crystal; case; functional; remark; result
wurtzite-structure AlN containing 33.3 at.% magnesium and 16.7 at.% tantalum relative to total cations; cell relaxed to zero stress, single Al₂₄Mg₁₆Ta₈N₄₈ SQS, all units switched together via the layered hexagonal phase; GGA-PBEsol; not checked against measurements; "ferroelectric switching barrier 7.3 meV per formula unit; E_reversed − E_initial (dopants fixed in place) -15.0 meV per formula unit; half the switched polarization along c 107.7 μC cm⁻²"
Al₀.₇₅Sc₀.₂₅N (wurtzite), Ge content 18.8% of cation sites, compensating cation vacancies 6.25% of cation sites; cell relaxed to zero stress, single Al₂₄Sc₁₂Ge₉N₄₈ SQS, all units switched together via the layered hexagonal phase; r2SCAN+rVV10; not checked against measurements; "ferroelectric switching barrier 160.7 meV per formula unit; E_reversed − E_initial (dopants fixed in place) 10.7 meV per formula unit; half the switched polarization along c 109.6 μC cm⁻²"
polar orthorhombic (Pca21) HfO2; (001) film at +1% biaxial strain, uniform polarization reversal with the polar and spacer layers swapping roles; LDA; not checked against measurements; "ferroelectric switching barrier 84.5 meV per formula unit; half the switched polarization along c 53.9 μC cm⁻²"
Pca21-phase Hf₀.₅Zr₀.₅O₂ doped with 6.25% Gd and 6.25% Ga (cation-site basis) and containing 3.12% compensating O vacancies (O-site basis); stress-free, single Hf₁₄Zr₁₄Gd₂Ga₂O₆₂ special quasirandom structure, collective polarization reversal through the Pbcm intermediate with oxygen crossing the cation planes; r²SCAN; "not checked against measurements; includes an atom's hop to another site"; "ferroelectric switching barrier 167.5 meV per formula unit; E_reversed − E_initial (dopants fixed in place) 5.6 meV per formula unit; half the switched polarization along c 72.0 μC cm⁻²"
ZrO₂ (polar orthorhombic, No. 29) doped with Ga on 6.25% of cation sites and F on 3.12% of anion sites; zero external stress, single Zr₃₀Ga₂O₆₂F₂ SQS cell, lowest-lying free (unconstrained) switching path found, 32-f.u. cell; r2SCAN+rVV10; "not checked against measurements; its saddle is one of uniform reversal"; ferroelectric switching barrier 33.8 meV per formula unit
polar Pca2₁ phase of HfO₂ with 12.5 cat.% Y and 12.5 cat.% Ta; stress-free, single Hf₂₄Y₄Ta₄O₆₄ special quasirandom structure, collective polarization reversal through the Pbcm intermediate with oxygen crossing the cation planes; LDA; not checked against measurements; "ferroelectric switching barrier 149.5 meV per formula unit; E_reversed − E_initial (dopants fixed in place) 0.3 meV per formula unit; half the switched polarization along c 67.4 μC cm⁻²"
polar orthorhombic (Pca21) ZrO₂ with Sr on 3.12% of the cation sites and compensating vacancies on 1.56% of the O sites; uniform switching with polar-spacer interchange, (001) film, ε_biax = +2%, one quasirandom Zr₃₁SrO₆₃ cell; LDA; not checked against measurements; "ferroelectric switching barrier 27.0 meV per formula unit; E_reversed − E_initial (dopants fixed in place) 15.9 meV per formula unit; half the switched polarization along c 45.8 μC cm⁻²"
polar orthorhombic (Pca21) ZrO2 with Y on 6.25% of the cation sites and compensating vacancies on 1.56% of the O sites; (001) film at -1% biaxial strain, one quasi-random Zr30Y2O63 cell, uniform polarization reversal with the polar and spacer layers swapping roles; HSE06 on r2SCAN+rVV10 geometries; not checked against measurements; ferroelectric switching barrier 33.7 meV per formula unit